HSE06 gives Sr3ZrF10 in Cmcm an ε∞ of 2.30, a RI of 1.52, a linear birefringence of 0.026, a normal-incidence reflectivity from ε∞ of 0.042 and an electronic polarizability αe of 13.9 Å³ per formula unit.